1. monoclinic ZrO2, Ti replacing Zr, total spin moment of 1 μB in the -1 charge state and 2 μB in the -2 charge state: r²SCAN + one-dimensional multiphonon theory with HSE06 coupling (remark: one charge would lose its carrier to a band; from an extrapolated curve; such values missed their lab check badly, and real capture can be far faster) electron capture cross-section σn at 300 K via direct multiphonon emission, defect charge q = -1 before capture 3.2e-19 cm²
2. 4H-SiC [P63mc], complex formed by P replacing C and a C self-interstitial, quasi-cubic (k) C site, total magnetic moment 0 μB for q = +3 and 1 μB for q = +2, metastable configuration for q = +3: HSE06 + one-dimensional multiphonon theory (remark: it has rearranged away from the named sites; the pair isn't bound at some charges; the carrier changes its orbital on the way; one vibration describes it poorly; the repulsion is overstated; such values missed their lab check badly, and real capture can be far faster) direct MPE hole capture cross section at 300 K (initial charge +2) 1.4e-20 cm², direct MPE hole capture cross section at 150 K (initial charge +2) 1e-22 cm², direct MPE hole capture cross section at 450 K (initial charge +2) 1.4e-19 cm², nonradiative hole capture coefficient at 300 K, direct multiphonon emission, for a centre initially in charge state +2 1.3e-13 cm³/s, thermal activation energy of σp near 300 K, hole capture by the defect in charge state +2 0.16 eV
3. β-Ga2O3 [C2/m], vacancy of Ga next to interstitial H, on the Ga site with 4 O neighbours at a mean 1.84 Å, net spin 2 μB at charge +2 and 1 μB at charge +1: HSE06 + one-dimensional multiphonon theory (remark: the same atoms are lower as another defect; the carrier changes its orbital on the way; one vibration describes it poorly; the host also self-traps holes; from an extrapolated curve; the repulsion is overstated; such values missed their lab check badly, and real capture can be far faster) direct MPE hole capture cross section at 300 K (initial charge +1) 1.4e-20 cm², direct MPE hole capture cross section at 150 K (initial charge +1) 1.9e-22 cm², direct MPE hole capture cross section at 450 K (initial charge +1) 1.1e-19 cm², nonradiative hole capture coefficient at 300 K, direct multiphonon emission, for a centre initially in charge state +1 8.5e-14 cm³/s, thermal activation energy of σp near 300 K, hole capture by the defect in charge state +1 0.14 eV
4. β-Si3N4, complex formed by C replacing Si and C replacing Si, total spin moment of 1 μB in the -1 charge state and 0 μB in the -2 charge state, with a metastable structure in the -1 charge state: HISS + one-dimensional multiphonon theory with HSE06 coupling (remark: one charge is never the lowest (negative U); from an extrapolated curve; near or past the s-wave limit, so it only shows fast capture; such values missed their lab check badly, and real capture can be far faster) direct MPE hole capture cross section at 300 K (initial charge -2) 2.5e-14 cm²
5. HfZrO4 [Pc], complex formed by an O vacancy and the H interstitial, O site, 1 Hf + 2 Zr neighbours at a mean 2.11 Å, net moment 1 μB at charge -2 and 0 μB at charge -3: HISS + one-dimensional multiphonon theory with HSE06 coupling (remark: a lower electronic state was found; such values missed their lab check badly, and real capture can be far faster) electron capture cross-section σn at 300 K via direct multiphonon emission, defect charge q = -2 before capture 5.5e-20 cm²
6. alpha-Al2O3 [R-3c], C replacing O, total spin moment of 0 μB in the +4 charge state and 1 μB in the +3 charge state: r²SCAN + one-dimensional multiphonon theory with HSE06 coupling (remark: it has rearranged away from the named sites; the same atoms are lower as another defect; an unsure charge correction; the repulsion is overstated; such values missed their lab check badly, and real capture can be far faster) direct MPE hole capture cross section at 300 K (initial charge +3) 2.6e-24 cm²
7. InGaZnO4 [P2/m], complex formed by W replacing In and an O self-interstitial, ordered cation arrangement, at the In site with 6 O nearest neighbours, mean distance 2.19 Å, net magnetization 1 μB in charge state +2 and 0 μB in charge state +1, metastable structure in charge state +2: HISS + one-dimensional multiphonon theory with HSE06 coupling (remark: one charge is never the lowest (negative U); other routes probably dominate; such values missed their lab check badly, and real capture can be far faster) electron capture cross-section σn at 300 K via direct multiphonon emission, defect charge q = +2 before capture 2.5e-17 cm², direct MPE hole capture cross section at 300 K (initial charge +1) 2.7e-20 cm²
8. wurtzite ZnO [P63mc], Au on Zn's site, net spin 0 μB at charge +1 and 1 μB at charge 0: HISS + one-dimensional multiphonon theory with HSE06 coupling (remark: a lower electronic state was found; one vibration describes it poorly; other routes probably dominate; such values missed their lab check badly, and real capture can be far faster) electron capture cross-section σn at 300 K via direct multiphonon emission, defect charge q = +1 before capture 1.9e-14 cm²
9. rutile SnO2 [P42/mnm], Rh on Sn's site, net spin 2 μB at charge +1 and 1 μB at charge 0: HSE06 + one-dimensional multiphonon theory (remark: other routes probably dominate; depends on where the coupling is taken; such values missed their lab check badly, and real capture can be far faster) direct MPE hole capture cross section at 300 K (initial charge 0) 2.5e-20 cm², direct MPE hole capture cross section at 150 K (initial charge 0) 3.1e-20 cm², direct MPE hole capture cross section at 450 K (initial charge 0) 2.3e-20 cm², nonradiative hole capture coefficient at 300 K, direct multiphonon emission, for a centre initially in charge state 0 2.4e-13 cm³/s, thermal activation energy of σp near 300 K, hole capture by the defect in charge state 0 -0.01 eV
10. baddeleyite-type HfO2, complex formed by C replacing O and Sn replacing Hf, 4-fold Hf-coordinated O site, mean distance 2.20 Å, total magnetic moment 2 μB for q = 0 and 1 μB for q = -1, metastable configuration for q = 0: r²SCAN + one-dimensional multiphonon theory with HSE06 coupling (remark: one charge is never the lowest (negative U); the host also self-traps holes; from an extrapolated curve; other routes probably dominate; such values missed their lab check badly, and real capture can be far faster) direct MPE hole capture cross section at 300 K (initial charge -1) 6.4e-20 cm²
11. bixbyite In2O3, complex formed by C replacing O and the H interstitial, total spin moment of 0 μB in the +3 charge state and 1 μB in the +2 charge state, with a metastable structure in the +3 charge state: HISS + one-dimensional multiphonon theory with HSE06 coupling (remark: it has rearranged away from the named sites; one charge is never the lowest (negative U); from an extrapolated curve; other routes probably dominate; such values missed their lab check badly, and real capture can be far faster) electron capture cross-section σn at 300 K via direct multiphonon emission, defect charge q = +3 before capture 2e-15 cm²
12. GaN, complex formed by Fe replacing Ga and a N self-interstitial, total spin moment of 4 μB in the +2 charge state and 3 μB in the +1 charge state: HSE06 + one-dimensional multiphonon theory (remark: may be a broken-symmetry spin state; other routes probably dominate; such values missed their lab check badly, and real capture can be far faster) direct MPE hole capture cross section at 300 K (initial charge +1) 1.8e-20 cm², direct MPE hole capture cross section at 150 K (initial charge +1) 5.6e-22 cm², direct MPE hole capture cross section at 450 K (initial charge +1) 9.5e-20 cm², nonradiative hole capture coefficient at 300 K, direct multiphonon emission, for a centre initially in charge state +1 1.8e-13 cm³/s, thermal activation energy of σp near 300 K, hole capture by the defect in charge state +1 0.12 eV
13. Si, complex formed by a substitutional Zn impurity and the C interstitial, total spin moment of 0 μB in the 0 charge state and 1 μB in the -1 charge state, with a metastable structure in the 0 charge state: HISS + one-dimensional multiphonon theory with HSE06 coupling (remark: the same atoms are lower as another defect; other routes probably dominate; such values missed their lab check badly, and real capture can be far faster) direct MPE hole capture cross section at 300 K (initial charge -1) 1.2e-23 cm²
14. MgO, Pd replacing Mg, total spin moment of 0 μB in the +2 charge state and 1 μB in the +1 charge state: HISS + one-dimensional multiphonon theory with HSE06 coupling (remark: the carrier changes its orbital on the way; other routes probably dominate; such values missed their lab check badly, and real capture can be far faster) direct MPE hole capture cross section at 300 K (initial charge +1) 3.5e-23 cm²
15. rutile GeO2 [P42/mnm], vacancy of O, net spin 0 μB at charge +2 and 1 μB at charge +1: HISS + one-dimensional multiphonon theory with HSE06 coupling (remark: one charge is never the lowest (negative U); from an extrapolated curve; near or past the s-wave limit, so it only shows fast capture; such values missed their lab check badly, and real capture can be far faster) electron capture cross-section σn at 300 K via direct multiphonon emission, defect charge q = +2 before capture 7.1e-12 cm²
16. zinc-blende GaAs [F-43m], Tc on Ga's site, net spin 1 μB at charge +1 and 0 μB at charge 0: HSE06 + one-dimensional multiphonon theory (remark: other routes probably dominate; such values missed their lab check badly, and real capture can be far faster) direct MPE hole capture cross section at 300 K (initial charge 0) 1.1e-17 cm², direct MPE hole capture cross section at 150 K (initial charge 0) 1.4e-17 cm², direct MPE hole capture cross section at 450 K (initial charge 0) 9.4e-18 cm², nonradiative hole capture coefficient at 300 K, direct multiphonon emission, for a centre initially in charge state 0 1.7e-10 cm³/s, thermal activation energy of σp near 300 K, hole capture by the defect in charge state 0 -0.01 eV
17. GaP, P vacancy, total spin moment of 0 μB in the +1 charge state and 1 μB in the 0 charge state: DD-r²SCAN + one-dimensional multiphonon theory with HSE06 coupling (remark: one charge is never the lowest (negative U); from an extrapolated curve; such values missed their lab check badly, and real capture can be far faster) direct MPE hole capture cross section at 300 K (initial charge 0) 1.1e-20 cm²
18. tetragonal SrTiO3 [I4/mcm], Ni replacing Ti, total spin moment of 0 μB in the 0 charge state and 1 μB in the -1 charge state: r²SCAN + one-dimensional multiphonon theory with HSE06 coupling (remark: one charge is never the lowest (negative U); depends on the cell's size; may include a distortion of the host itself; from an extrapolated curve; other routes probably dominate; such values missed their lab check badly, and real capture can be far faster) electron capture cross-section σn at 300 K via direct multiphonon emission, defect charge q = 0 before capture 8.7e-19 cm²
19. AlN, Sb replacing N, total spin moment of 0 μB in the 0 charge state and 1 μB in the -1 charge state: HISS + one-dimensional multiphonon theory with HSE06 coupling (remark: such values missed their lab check badly, and real capture can be far faster) electron capture cross-section σn at 300 K via direct multiphonon emission, defect charge q = 0 before capture 9.4e-16 cm²